DFT results

According to PET-MAD-S 1.6 (machine-learned potential), WSiC2 in P63mc has a lowest zone-center optical phonon frequency (negative if imaginary) of 68.36 cm⁻¹.

According to HSE06@PBE, Pt2GeCO2 in Pc has a calculated minimum direct band gap of 1.323 eV.

According to PET-OMAD-S (machine-learned potential), ordered Sc0.5In0.5N in P4/mmm, #123 has a θ_D from elastic constants of 609.7 K.

According to MACE-MPA-0 (machine-learned potential), a neutral vacant lead site (site 1 of 2) in PbGeC2 in P3m1, #156 (32-atom cell, chemical potentials of the pure elements) has an E_form of 2.87 eV.

In experiments on NbN (phase not stated), the work function is 3.92 eV. According to DFT-LDA, WC-type NbN(11-20) surface (4.4 Å thick film) has an electron work function of 4.14 eV.

According to r2SCAN meta-GGA, a neutral vacant oxygen site (next to 2 Hf and 1 Zr) in Hf2ZrTiO8 in Cmmm, #65 (24-atom cell, chemical potentials of the pure elements) (remark: doubtful) has an E_form of 7.21 eV.

According to PBEsol+D3(BJ), eta2-AlCu in C2/m, #12 has an electronic density of states near the Fermi level (within about 0.4 eV) of 0.201 states/eV per atom.

According to DFT (PBEsol), TaWMo(11-20) surface in P3m1, #156 (11.3 Å thick film) has an electron work function of 4.73 eV.

At the r²SCAN+D3(BJ) level, a sheet of Mo2S3Te in Cm (1 layer) shows a cleavage energy of 0.46 J/m².

At the SCAN level, ScAlO3 in R3c shows a calculated minimum direct band gap of 5.355 eV.

At the r2SCAN meta-GGA level, ordered Hf0.25Ti0.75N(010) surface in C2/m, #12 (7.6 Å thick film) shows an electronic density of states near the Fermi level (within about 0.2 eV) of 0.481 states/eV per atom.

In the lab, the (111) surface of Ni (Fm-3m) shows a work function of 5.2 eV ((111) face). According to DFT (PBE), fcc Ni(111) surface (10.2 Å thick film) has an electron work function of 5.03 eV.

At the DFT-LDA level, a germanium-on-gallium substitution in 2H-GaSb (25% Ge-doped) shows a calculated E_gap (HOMO-LUMO) of 0.000 eV.

According to r2SCAN meta-GGA, scheelite-type YVO4(001) surface in I41/a, #88 (8.3 Å thick film) has an average nearest-neighbor distance of 1.816 Å, a film thickness measured between the outermost atomic centers of 7.382 Å and a smallest interatomic separation of 1.698 Å.

At the r2SCAN meta-GGA level, NiPt in P-6m2, #187 (remark: doubtful) shows an average electron speed at the Fermi level of 3.066 10⁵ m/s.

According to PBE+SOC, a sheet of Mo3ReS8 has a calculated electronic band gap of 0.00 eV.

According to DFT (PBE), a (001) film of ZrC (about 9 Å thick, with Hf for the outermost Zr) has an average nearest-neighbor distance of 2.291 Å, a thickness t measured between outermost atomic centres of 7.038 Å and a distance from a substituted site to the nearest host atom in the film of 2.234 Å.

According to DFT (PBE), Ti2CN in P-3m1 has a formation energy from the elements of -1.13 eV atom⁻¹.

At the r2SCAN meta-GGA level, β-Ge3N4(0001) surface in P63/m, #176 (4.7 Å thick film) shows an ionization potential of 6.31 eV.

According to LAK, neutral cobalt on the platinum site (next to 2 Co, 2 Pt and 6 Si) in CoPt2NiSi4 in Pm, #6 (32-atom simulation cell) has an electronic density of states near the Fermi level (within about 0.4 eV) of 0.254 states/eV per atom.

At the vdW-DF-C09 level, the (110) surface of zinc-blende BP in F-43m (11.3 Å film) (remark: doubtful: it includes the strain energy of another functional's geometry) shows a specific surface energy of 2.41 J/m².

At the MACE-MPA-0+D3(BJ) (machine-learned potential) level, LuAlGa2O6 in Cm shows a G_H of 59.32 GPa, a VRH Young's modulus of 156.0 GPa, a maximum zone-centre phonon frequency ω_max of the modelled cell of 700.5 cm⁻¹, an excess enthalpy over a mechanical mixture of Cm LuGa3O6 and Cm LuAl3O6 of 6.070 meV per atom, a ν_VRH of 0.315 and an aggregate compressional wave velocity V_P of 5.852 km/s.

According to PET-OMat-S (machine-learned potential), a neutral vacant lanthanum site in KLaC4 in C2, #5 (24-atom cell, chemical potentials of the pure elements) has an E_form of 5.04 eV.

At the rSCAN level, NbMoS4 in Pmma, #51 (remark: doubtful: it includes the strain energy of another functional's geometry) shows a formation energy from the elements of -1.10 eV atom⁻¹.